Calculated properties

Q: What does r2SCAN+SOC give for MnNi$_{5}$Se in P4/mmm, tetragonal?
A: The orbital magnetic moment of manganese with spins along c is 0.013 μB and the local orbital moment on Mn for spin quantisation along the a axis is 0.013 μB.

Q: What does r2SCAN+SOC give for MnZn$_{3}$ in P6$_{3}$/mmc, hexagonal?
A: The magnetic anisotropy energy density is -0.050 MJ/m³ and the magnetocrystalline anisotropy (MCA) is -0.017 meV per magnetic atom.

Task: estimate the r2SCAN meta-GGA result for In$_{2}$Ir$_{3}$La$_{5}$ in I2$_{1}$3, cubic.
Answer: Ir-site V$_{zz}$ 34.0 ×10²¹ V/m², asymmetry parameter of the electric field gradient at Ir 0.93, absolute value of eQV_zz/h at the iridium nucleus 671 MHz and max. NQR freq. (Ir) 381 MHz

Task: estimate the r2SCAN meta-GGA result for AlIr$_{2}$Mg$_{2}$NiZr$_{3}$ in Amm2, orthorhombic.
Answer: asymmetry parameter of the electric field gradient at Al 0.14

Q: What does r2SCAN shifted to the HSE06 gap give for Ca$_{3}$N$_{4}$Pu in C2/m, monoclinic?
A: The calculated absorption threshold measured from the band-gap energy is 0.90 eV, the direct absorption edge (α = 10 μm⁻¹) is 1.94 eV, the absorption coefficient at 589 nm from direct transitions is 3.4 per μm and the ideal PCE at 0.5 μm absorber thickness (direct transitions only) is 10.9 %.

Task: estimate the r2SCAN+SOC result for Ni3Ir in Cmmm.
Answer: magnetic anisotropy energy density 2.36 MJ/m³, magnetocrystalline anisotropy (MCA) 0.23 meV per magnetic atom, anisotropy field 9.3 T, magnetic hardness parameter κ 2.71 and theoretical maximum energy product 80 kJ/m³

Q: What does HSE06 hybrid DFT give for Br$_{6}$ErTl$_{3}$ in C2, monoclinic (remark: 4f levels left out)?
A: The calculated E$_{gap}$ with SO coupling is 3.57 eV and the calculated lowest direct bandgap including spin-orbit interaction is 3.75 eV.

Task: estimate the r2SCAN meta-GGA result for Mn$_{3}$RhSc$_{2}$ in P6$_{3}$/mmc, hexagonal.
Answer: Curie–Weiss temperature -911 K

Q: What does r2SCAN meta-GGA give for Ti6O in P-31m?
A: The lowest plasmon energy is 8.93 eV and the hyperbolic spectral bandwidth Δ(ħω) is 0.00 eV.

Task: estimate the r2SCAN meta-GGA result for Au-197 Mossbauer data on AuFeHf$_{2}$ in P4/mmm, tetragonal.
Answer: QS(Au) -1.93 mm/s, Au-site V$_{zz}$ -18.2 ×10²¹ V/m² and asymmetry parameter of the electric field gradient at Au 0.00

Task: estimate the r2SCAN+rVV10 result for Au(001) on SiO2(0001) (quartz structure).
Answer: metal–substrate distance 3.01 Å

Q: What does r2SCAN+rVV10 give for Ba$_{2}$Cu$_{2}$Si in R$\bar{3}$m, rhombohedral?
A: The N(E$_{F}$) is 0.29 per eV per atom and the bare electronic specific heat coefficient γ is 3.45 mJ/(mol K²).

Task: estimate the r2SCAN with HSE06 band edges result for substitutional Sn on the Bi site in Bi$_{12}$O$_{20}$Ti in I23, cubic (in the growth limit that most favours this defect).
Answer: ΔH$_{f}$ (E$_{F}$ = E$_{VBM}$ + E$_{g}$/2) 1.11 eV

Task: estimate the r2SCAN meta-GGA result for RhIrPd in P-3m1.
Answer: Rh-site V$_{zz}$ -0.05 ×10²¹ V/m², Ir-site V$_{zz}$ 1.45 ×10²¹ V/m², asymmetry parameter of the electric field gradient at Ir 0.00, absolute value of eQV_zz/h at the iridium nucleus 28.7 MHz and max. NQR freq. (Ir) 14.3 MHz

Task: estimate the r2SCAN meta-GGA result for MgVRhIr in P4mm.
Answer: Ir-site V$_{zz}$ 15.0 ×10²¹ V/m² and asymmetry parameter of the electric field gradient at Ir 0.00

Q: What does r2SCAN with HSE06 band edges give for an O self-interstitial in Ba$_{2}$Nb$_{2}$O$_{7}$ in Cmc2$_{1}$, orthorhombic?
A: The unpaired electron count at charge +2 is 0.00.

Q: What does r2SCAN+SOC give for YFe2Si3 in Cmcm?
A: The magnetic anisotropy energy density is 0.078 MJ/m³ and the magnetocrystalline anisotropy (MCA) is 0.021 meV per magnetic atom.

Task: estimate the r2SCAN meta-GGA result for CoPt$_{3}$Y$_{4}$ in Pmm2, orthorhombic.
Answer: magnetic Curie temperature 314 K

Task: estimate the r2SCAN meta-GGA result for Pd in contact with H-terminated diamond (001).
Answer: interfacial energy per unit area (γ$_{int}$) 1.65 J m-2

Task: estimate the r2SCAN meta-GGA result for substitutional F on the O site paired with substitutional N on the O site in α-quartz O$_{2}$Si in P3$_{2}$21, trigonal (remark: F_O–N_O(0) is lower with its parts further apart; F_O–N_O(-1) is lower with its parts further apart).
Answer: metastable (1−/0) CTL above the VBM 6.24 eV

Task: estimate the r2SCAN meta-GGA result for CNSc$_{4}$ in C2/m, monoclinic.
Answer: magnetic moment per atom 0.00 μB/atom

Q: What does r2SCAN shifted to the HSE06 gap give for Ca$_{2}$Na$_{3}$O$_{6}$Tc in C2/m, monoclinic?
A: The real refractive index (589 nm) is 1.19.

Task: estimate the HSE06 hybrid DFT result for substitutional Ru on the Al site in a-Al$_{50}$N$_{50}$ (remark: this method missed its lab check in oxides; a learned potential made the glass; only 2 of 6 sites gave a value).
Answer: 1σ site-to-site variation in the vertical trap level above E$_{V}$, charge state change +2 to +3 0.14 eV

Q: What does r2SCAN+rVV10 give for PPbRbS$_{4}$ in P2$_{1}$2$_{1}$2$_{1}$, orthorhombic (at a temperature of 300 K)?
A: The κ$_{L}$,a is 0.35 W/m·K, the b-direction phonon thermal conductivity k$_{ph}$ is 0.60 W/m·K and the lattice thermal conductivity κ$_{l}$ in the c direction is 0.27 W/m·K.

Task: estimate the r2SCAN+rVV10 result for Cs3U2S7 in C2/m.
Answer: atomisation energy per atom 4.56 eV/atom and density 5.11 g cm⁻³

Q: What does r2SCAN meta-GGA give for Ir-193 Mossbauer data on Ir$_{2}$Ni$_{2}$Rh in C2/m, monoclinic?
A: The QS(Ir) is 0.51 mm/s, the Ir-site V$_{zz}$ is 2.93 ×10²¹ V/m² and the asymmetry parameter of the electric field gradient at Ir is 0.91.

Task: estimate the r2SCAN+rVV10 result for AuKTe$_{3}$Th in Cmcm, orthorhombic.
Answer: Au-site V$_{zz}$ -4.51 ×10²¹ V/m² and asymmetry parameter of the electric field gradient at Au 0.30

Task: estimate the r2SCAN+rVV10 with HSE06 band edges result for substitutional Cl on the O site in O$_{4}$Sn$_{3}$ in P2$_{1}$/c, monoclinic (site multiplicity 4, Wyckoff letter e, coordinates 0.23 0.68 0.5).
Answer: (0/1+) CTL below the CBM 0.35 eV and (1−/0) CTL below the CBM 0.07 eV

Q: What does r2SCAN+SOC give for CrF$_{6}$Mo in R$\bar{3}$, rhombohedral?
A: The orbital moment of Cr with magnetisation in the [0.40 1 0] direction is -0.024 μB and the orbital moment of Mo with magnetisation in the [0.40 1 0] direction is -0.075 μB.

Task: estimate the r2SCAN+SOC result for Co$_{2}$CrZn$_{2}$ in I4/mmm, tetragonal.
Answer: magnetic anisotropy energy density -0.078 MJ/m³ and magnetocrystalline anisotropy (MCA) -0.0097 meV per magnetic atom

Task: estimate the r2SCAN shifted to the HSE06 gap result for Ac4CuO7 in C2/m.
Answer: V-number 8.8

Task: estimate the r2SCAN+rVV10 result for Ir-193 Mossbauer data on IrLa$_{6}$Se$_{5}$ in C2/m, monoclinic.
Answer: QS(Ir) -0.98 mm/s, Ir-site V$_{zz}$ -6.16 ×10²¹ V/m² and asymmetry parameter of the electric field gradient at Ir 0.45